With PBEsol on HSE06 geometries, we obtain for a scandium dopant on a silicon site next to a vanadium dopant on a silicon site in 4H-SiC (4H polytype, charge +1, spin 1/2, on the quasi-cubic site of Si and the quasi-cubic site of Si, about C1 symmetry, nucleus: C with 4 Si at 1.88 to 1.90 Å, 2.81 Å from the atom with the most spin, the lower in isotropic coupling's size of 2 such) an A_iso(¹³C) of 6.64 MHz, an anisotropic ¹³C HFC A_aniso (A∥ = A_iso + 2A_aniso) of 6.12 MHz and an atomic spin population (Voronoi partitioning) of 0.057 electrons. With DD-PBE0 on HSE06 geometries, we obtain for P on Si's site next to interstitial H in ZrSiO4 (space group I41/amd) (charge -1, spin 1/2, about C1 symmetry, nucleus: P with 1 H at 1.38 Å and 4 O at 1.58 to 1.71 Å, part of the defect, 3.83 Å from the atom with the most spin) (remark: this charge is never the stable one; the isotropic part lacks core polarization) an isotropic component of the phosphorus-31 hyperfine tensor of 1.27 MHz and an anisotropic part of the ³¹P hyperfine tensor, (A∥ − a_iso)/2 of 2.10 MHz. Calculations on dissociation of adsorbed CH2CCHCHCHCHCC into adsorbed CCHCHCHCHCC and CH2 on the (101) surface of θ-CuAl2, Al/Cu-terminated with harmonic transition-state theory on rev-vdW-DF2 (remark: this method missed its lab check on barriers; a much lower path may exist) yield a log10 of the rate constant of the forward reaction in s⁻¹ at 200 °C of -3.2, a log10 of the rate constant of the forward reaction in s⁻¹ at 300 °C of -0.1, a log10 of the rate constant of the forward reaction in s⁻¹ at 400 °C of 2.1 and a log10(k_rev/s⁻¹) at 300 °C, per site at unit coverages of 4.1. With r²SCAN+rVV10, we obtain for Be-Si co-doped h-BN-like GaN (12.5% Be, 12.5% Si of cation sites), constrained to be planar (no applied stress, one SQS realization with cell contents Ga36Be6Si6N48) (remark: not checked against measurements) a cell length a of 3.211 Å and a lattice constant c of 4.687 Å.